Computed values

According to LAK on r2SCAN geometries, a Zn atom (neighbours O at 1.93, 1.97, 1.99 and 2.07 Å; H at 1.81 Å; nearest metal Zn at 2.80 Å; 1.81 Å from the defect) at an O vacancy holding two H (charge +1; as two H on metals; the missing O was bonded to 1 Ga and 3 Zn; nearest metals Zn at 1.8 Å, Zn at 1.9 Å, Zn at 2.6 Å, Ga at 3.1 Å and In at 3.4 Å) in InGaZnO$_{4}$ in the amorphous phase (remark: a learned potential made the glass; the structure isn't a minimum in HSE06; this form is never the stable one in HSE06) has a l = 0 component of the spin population in the atom's PAW augmentation sphere of -0.009 electrons, a l = 1 projected spin population in the atom's PAW augmentation sphere of -0.004 electrons and a l = 2 spin population in the atom's PAW augmentation sphere of 0.068 electrons.
At the HSE06 on r2SCAN geometries level, a Zn atom (neighbours O at 1.86, 1.88 and 1.92 Å; nearest metal Ga at 2.72 Å; 2.29 Å from the defect) at an O vacancy (charge +1; the missing O was bonded to 1 Ga and 3 Zn; nearest metals Ga at 1.8 Å, Zn at 2.3 Å, Zn at 2.3 Å, Zn at 2.4 Å and Zn at 3.5 Å) in gallium zinc oxide (amorphous, 1 Ga per 5 Zn) (remark: a learned potential made the glass; this form is never the stable one in HSE06) shows a l = 0 component of the spin population in the atom's PAW augmentation sphere of 0.000 electrons, a l = 1 projected spin population in the atom's PAW augmentation sphere of 0.007 electrons and a l = 2 spin population in the atom's PAW augmentation sphere of 0.009 electrons.
At the LAK on r2SCAN geometries level, a Ga atom (neighbours O at 1.84, 1.89 and 1.89 Å; nearest metal Ga at 3.03 Å; 1.77 Å from the defect) with the most spin in its sphere at an O vacancy (charge +1; the missing O was bonded to 3 Ga; nearest metals Ga at 1.8 Å, Ga at 1.8 Å, Ga at 2.6 Å, Ga at 3.5 Å and Ga at 3.5 Å) in amorphous Ga-Zn oxide (Ga:Zn = 2:1) (remark: a learned potential made the glass; this form is never the stable one in HSE06) shows a l = 0 component of the spin population in the atom's PAW augmentation sphere of 0.124 electrons, a l = 1 projected spin population in the atom's PAW augmentation sphere of 0.102 electrons and a l = 2 spin population in the atom's PAW augmentation sphere of 0.005 electrons.
According to HSE06 on r2SCAN geometries, an O atom (neighbours Ga at 1.84 Å (which has 4 O), Ga at 1.86 Å (3 O), Ga at 1.94 Å (5 O); 3.21 Å from the defect) at an O vacancy holding one H (charge 0; as H on metal; the missing O was bonded to 3 Ga; nearest metals Ga at 1.6 Å, Ga at 1.8 Å, Ga at 2.0 Å, Ga at 3.5 Å and Ga at 3.5 Å) in gallium zinc oxide (amorphous, 5 Ga per 1 Zn) (remark: a learned potential made the glass; the structure isn't a minimum in HSE06; this form is never the stable one in HSE06) has a l = 0 component of the spin population in the atom's PAW augmentation sphere of 0.005 electrons and a l = 1 projected spin population in the atom's PAW augmentation sphere of 0.063 electrons.
At the DFT-r2SCAN level, an In atom (neighbours O at 2.05, 2.06, 2.07 and 2.08 Å; nearest metal Ga at 3.31 Å; 4.29 Å from the defect) at an O vacancy (charge +1; the missing O was bonded to 3 In; nearest metals In at 2.1 Å, In at 2.4 Å, In at 3.2 Å, In at 3.3 Å and Ga at 3.5 Å) in amorphous oxide with a metal composition of In:Ga:Zn = 3:2:1 (remark: a learned potential made the glass; it may ionize in a larger cell; this form is never the stable one in HSE06) shows a l = 0 component of the spin population in the atom's PAW augmentation sphere of 0.011 electrons, a l = 1 projected spin population in the atom's PAW augmentation sphere of 0.002 electrons and a l = 2 spin population in the atom's PAW augmentation sphere of 0.000 electrons.
At the HSE06 on r2SCAN geometries level, a Zn atom (neighbours O at 1.88 and 1.89 Å; nearest metal Zn at 2.48 Å; 2.3 Å from the defect) with the most spin in its sphere at an O vacancy (charge +1; the missing O was bonded to 1 In and 3 Zn; nearest metals Zn at 1.7 Å, Zn at 2.3 Å, Zn at 2.4 Å, In at 2.6 Å and Zn at 3.3 Å) in amorphous In-Zn oxide (In:Zn = 1:5) (remark: a learned potential made the glass; this form is never the stable one in HSE06) shows a l = 0 component of the spin population in the atom's PAW augmentation sphere of 0.079 electrons, a l = 1 projected spin population in the atom's PAW augmentation sphere of 0.061 electrons and a l = 2 spin population in the atom's PAW augmentation sphere of 0.008 electrons.
According to LAK on r2SCAN geometries, an O atom (neighbours Ga at 1.85 Å (which has 3 O), Zn at 2.02 Å (4 O), In at 2.18 Å (6 O); 3.07 Å from the defect) at an O vacancy (charge +1; the missing O was bonded to 1 In, 1 Ga and 2 Zn; nearest metals Ga at 1.9 Å, Zn at 2.0 Å, Zn at 2.3 Å, In at 2.8 Å and Ga at 3.5 Å) in amorphous oxide with a metal composition of In:Ga:Zn = 1:3:6 (remark: a learned potential made the glass; this form is never the stable one in HSE06) has a l = 0 component of the spin population in the atom's PAW augmentation sphere of 0.005 electrons and a l = 1 projected spin population in the atom's PAW augmentation sphere of 0.087 electrons.
At the LAK on r2SCAN geometries level, an In atom (neighbours O at 2.07, 2.15, 2.19, 2.20, 2.32 and 2.45 Å; nearest metal Ga at 3.00 Å; 4.17 Å from the defect) at an O vacancy (charge +1; the missing O was bonded to 1 In and 3 Ga; nearest metals Ga at 2.1 Å, In at 2.1 Å, Ga at 2.2 Å, Ga at 2.4 Å and Ga at 3.2 Å) in amorphous In-Ga oxide (In:Ga = 1:2) (remark: a learned potential made the glass; it may ionize in a larger cell; this form is never the stable one in HSE06) shows a l = 0 component of the spin population in the atom's PAW augmentation sphere of 0.003 electrons, a l = 1 projected spin population in the atom's PAW augmentation sphere of 0.001 electrons and a l = 2 spin population in the atom's PAW augmentation sphere of 0.000 electrons.
At the HSE06 on r2SCAN geometries level, an In atom (neighbours O at 2.06, 2.22, 2.26, 2.33, 2.52 and 2.55 Å; nearest metal Zn at 2.77 Å; 2.78 Å from the defect) with the most spin in its sphere at an O vacancy (charge +1; the missing O was bonded to 2 In and 2 Zn; nearest metals Zn at 1.7 Å, In at 2.3 Å, In at 2.8 Å, Zn at 3.1 Å and Ga at 3.1 Å) in amorphous In-Ga-Zn oxide (In:Ga:Zn = 1:1:2) (remark: a learned potential made the glass; it may ionize in a larger cell; this form is never the stable one in HSE06) shows a l = 0 component of the spin population in the atom's PAW augmentation sphere of 0.103 electrons, a l = 1 projected spin population in the atom's PAW augmentation sphere of 0.044 electrons and a l = 2 spin population in the atom's PAW augmentation sphere of 0.005 electrons.